Calculated properties

Compound, Symmetry, Case, Functional, Remark, Result
(110)-oriented silicon in which every top surface atom carries one H atom, -, "etch step (*Si)(*SiH)SiF2 + HF(g) + HF(g) → (*Si)SiF3 + *SiH2 + HF(g) (HF breaking the Si-Si chain bond, with a second HF as the proton's relay; once the site has reacted with 1 HF), 1.25 nm² slab model", r2SCAN+rVV10, other bonds change too, "change in the cell's outward dipole (after the step, with any gaseous product gone, from the surface before the step) -0.11 e Å"
gaseous AlMeBr, -, name: bromo(methyl)aluminium, G0W0@ωB97X-D3(BJ)//ωB97X-D3(BJ), not checked against measurements, "binding energy of occupied level 7 (counted from the highest, with levels of like energy grouped) 13.9 eV; binding energy of occupied level 8 (counted from the highest, with levels of like energy grouped) 14.4 eV; binding energy of occupied level 9 (counted from the highest, with levels of like energy grouped) 22.4 eV; binding energy of occupied level 10 (counted from the highest, with levels of like energy grouped) 23.7 eV"
gas-phase dissociative ionization e⁻ + Co(C2Me2)(CO)2(NO) → Co(C2Me2)(CO)(NO) + CO⁺ + 2 e⁻, -, C2Me2: 2-butyne, B2GP-PLYP-D3(BJ)//ωB97X-D3(BJ), not checked against measurements, thermochemical threshold energy at 0 K 15.00 eV
third intermediate in the aqueous oxidation of the Ge-Si bond of GeH3-SiH3 (a cluster model of SiGe) by H2O2 with F⁻, -, "3 further explicit waters, etchant at 1 mol/L, its parts already together, multistep oxidation; at this point: with the bond broken and nothing in its place", ωB97M-V/SMD//B3LYP-D4, -, intrinsic atomic orbital charge on the central Ge -0.36 e; intrinsic atomic orbital charge on the leaving Si 1.07 e
reaction MoOCl4* + SiI3* → MoOCl3* + SiClI3* on Si-terminated hexagonal MoSi2(10-11), -, -, RPBE//rev-vdW-DF2, this method puts whole depositions too far uphill; the surface itself rearranges; an adsorbate has partly split, reaction energy (each species adsorbed separately) -0.12 eV
amorphous InGaZnO4 surface model (OH coverage = 6.9 nm⁻²), -, "band of the Si-O stretch of O bonded to Ga and Si (mixed with the Ga-O stretch of O bonded to Ga and Si; one mode per cell) at the reacting site before the step O-H* + O-SiMe2(NMe2)* → (O)2SiMe2* + HNMe2 (earlier: SiMe2(NMe2)2 binds at O-H and loses NMe2 as HNMe2), A_cell = 1.2 nm²", PBEsol, "not checked against measurements; one small patch, and a learned potential made the glass; rough, from few k-points", "infrared intensity (per cell, summed over both in-plane directions) 670 km/mol"
single Ir adatom at an A step (with a square microfacet) of fcc Co(111), -, -, RPBE, the same calculation in r2SCAN+rVV10 missed its lab check on metal adatoms, "adsorption energy at the step's foot, from the free atom (negative if bound) -5.985 eV"
rutile germanium dioxide, -, "Cr atom occupying a Ge lattice site (Cr_Ge), charge 0, spin 1, about D2h symmetry, nucleus: Cr with 6 O at 1.89 to 1.90 Å, part of the defect and with the most spin", PBEsol on HSE06 geometries, not checked against measurements, quadrupole coupling eQVzz/h of ⁵³Cr 35.3 MHz
ordered Ga0.5Al0.5Sb, "P-4m2, tetragonal", "H atom occupying a Sb lattice site (H_Sb), atomically ordered alloy", DD-RSH-CAM, a charge may not be stable, zero phonon line (hole capture at charge -1) 0.64 eV; relaxation energy (hole capture at charge -1) 0.33 eV; classical barrier to nonradiative capture (hole capture at charge -1) 0.07 eV
amorphous In-Ga-Zn-O (In:Ga:Zn = 1:4:1), -, "O atom (bonded to 1 In and 2 Ga; to 1 In, 2 Ga and 1 Zn without the defect; 3.44 Å from the defect) at interstitial H (charge +1; as a hydroxyl; nearest metals Ga at 2.2 Å, Zn at 2.4 Å, Ga at 2.7 Å, In at 2.8 Å and In at 2.9 Å)", HSE06 on r2SCAN geometries, such values missed their lab check; a learned potential made the glass, quadrupole coupling C_Q of ¹⁷O 5.52 MHz
(-111)-oriented monoclinic ZrO2 after surface hydroxylation (4.5 × 10¹⁴ OH/cm² in bridging sites), -, "surface O atom (bonded to 3 Zr, and to Si of the adsorbate; 1.1 Å below the adsorbate-free surface's top heavy atom) beside intact adsorbed SiH2(NHtBu)2, surface concentration Γ = 0.75 nm⁻²", HSE06 ΔSCF on r2SCAN+rVV10 geometries, "its lab check passed, but had no case like this; a bond of the surface opens", "core-level O 1s binding energy (from the vacuum level of the adsorbate-free surface, calibrated to one measured line) 535.29 eV; core-level O 1s binding-energy shift (relative to the substrate's own line) 0.66 eV"
germanium (Ge), -, "Co on a lattice site (Co_Ge), at the measured lattice, charge -2, spin 3/2, about Td symmetry, nucleus: Ge with 4 Ge at 2.44 to 2.45 Å, 6.18 Å from the atom with the most spin, mean of 12 alike", PBEsol on HSE06 geometries, -, net spin on the atom (in its Voronoi cell) 0.020 electrons
anatase titanium dioxide, -, "Y atom occupying a Ti lattice site (Y_Ti), net magnetization 2 μB (q = +1), 1 μB (q = 0)", HISS, the same atoms are lower as another defect; the host itself traps this carrier about as well; this method missed its lab check, transition level above valence band (+1/0) 1.49 eV; transition level below conduction band (+1/0) 2.98 eV
surface reaction AlH3Cl* → AlH2Cl* + H* on aluminum-terminated D023-ZrAl3(110), -, -, harmonic transition-state theory on r2SCAN+rVV10//rev-vdW-DF2, the same calculation in rev-vdW-DF2 missed its lab check on barriers, "log10 of the forward rate constant in s⁻¹ (200 °C) 12.6; log10 of the forward rate constant in s⁻¹ (300 °C) 12.8; log10 of the forward rate constant in s⁻¹ (400 °C) 12.9; log10 of the backward rate constant in s⁻¹ (300 °C, per site at unit coverages) 9.3"
wurtzite AlN, P63mc, "Tc on Al's site, charge +1, spin 1/2, about Cs symmetry, nucleus: N with 3 Al at 1.90 to 1.92 Å and 1 Tc at 1.96 Å, 1.96 Å from the atom with the most spin, mean of 2 alike", r2SCAN on HSE06 geometries, -, quadrupole coupling eQVzz/h of ¹⁴N -1.34 MHz; net spin on the atom (in its Voronoi cell) 0.024 electrons
adsorbate-free Ge(001)-(2×1), -, "neutral Se atom on Ge's site, lateral cell area of 1.28 nm²", HSE06-D3(BJ)//r2SCAN+rVV10, r2SCAN+rVV10 missed its lab check; may include the trapping of the dopant's carrier, segregation energy from the ninth atomic layer to the top atomic layer (negative if favourable) -3.14 eV; segregation energy from the ninth atomic layer to the second atomic layer (negative if favourable) -1.57 eV; segregation energy from the ninth atomic layer to the third atomic layer (under a dimer row) (negative if favourable) -1.16 eV; segregation energy from the ninth atomic layer to the fourth atomic layer (between the dimer rows) (negative if favourable) -0.38 eV; segregation energy from the ninth atomic layer to the sixth atomic layer (negative if favourable) -0.21 eV
W interstitial in a-Si2N2O, -, "q = +2, ensemble mean over amorphous models, lowest-energy site in each", r2SCAN, this method missed its lab check; a learned potential made the glass; the guest binds to a flaw of the glass in some cells, distance from W to its nearest atom 1.85 Å
W_Hf near the a-HfO2/monolayer WS2 interface, -, "2.8 Å deep in the a-HfO2 layer measured from interface 1, bonded to 6 O", r2SCAN+rVV10, one site in one model; shallow levels aren't counted, stable charge across the gap of monolayer WS2 2 e
the gas-phase ion-pair formation e⁻ + TaEtCl3 → TaEtCl2⁺ (rearranged) + Cl⁻ + e⁻, -, -, CCSD(T)//ωB97X-D3(BJ), not checked against measurements, thermochemical threshold energy at 0 K 7.78 eV
gaseous Ge(dmae)2⁺, -, "doublet, cation of: bis(2-dimethylaminoethoxo)germanium", ωB97X-D3(BJ), -, Ge-O distance (center to ligand) 1.790 Å; Ge-N distance (center to ligand) 2.118 Å; N-Ge-N angle 177 degrees; smallest N-Ge-O angle 87 degrees; largest N-Ge-O angle 92 degrees; O-Ge-O angle 110 degrees
In2O3 in the amorphous phase, -, "In atom (with a share of the trapped electrons; neighbours O at 2.20, 2.22, 2.30, 2.41 and 2.42 Å; nearest metal In at 2.84 Å; 1.85 Å from the defect) at an O vacancy with one H 2.1 Å away (charge -1; as H on metal; the missing O was bonded to 3 In; the metals nearest to the vacant site are In at 1.6 Å, In at 1.8 Å, In at 2.1 Å, In at 3.6 Å and In at 3.8 Å)", LAK ΔSCF on r2SCAN geometries, "not checked against measurements; a learned potential made the glass; it may ionize in a larger cell; metals trap two of the electrons, and in HSE06 such forms are almost never as stable as charge +1; without the cell's charged background, about 0.2 eV higher per unit of positive charge", core-level In 3d binding-energy shift (relative to its element's mean in the defect-free film) -0.30 eV
hexagonal lanthanum oxide, -, "Si–Zr defect pair (Si_La–Zr_La), charge +1, spin 1/2, about Cs symmetry, nucleus: Zr with 5 O at 2.04 to 2.45 Å and 1 Si at 3.09 Å, part of the defect and with the most spin", r2SCAN on HSE06 geometries, this charge is never the stable one, net spin on the atom (in its Voronoi cell) 0.504 electrons
"bare (010) surface of NiSi (space group Pnma, b < a and b < c)", -, "Pt atom (in C2H6Pt; bonded to 2 C, and to 2 Si and 2 Ni of the surface) of reacted Pt(MeCp)Me3 (split into C2H6Pt (on Ni and Si), C6H7 (on Ni and Si) and CH3 (on Si)), surface concentration Γ = 0.89 nm⁻²", r2SCAN ΔSCF on r2SCAN+rVV10 geometries, "its lab check passed, but had no case like this; the thin slab distorts; the surface is metastable, as it has a lower form; its calibration, in a metal, may not carry over; other products may be lower; less sure for a transition metal in a compound", "core-level Pt 4f7/2 binding energy (from the Fermi level, calibrated to one measured line) 72.22 eV"
substitutional W at the Mo site in a freestanding 2H-MoS2 monolayer under a tensile biaxial strain of 4%, -, -, r2SCAN+rVV10, "a lower bound, as the guest's own compounds aren't counted; not checked against measurements", "formation energy when neutral (Mo-rich, with W from bcc W) 0.21 eV; formation energy when neutral (S-rich, with W from bcc W) -2.42 eV"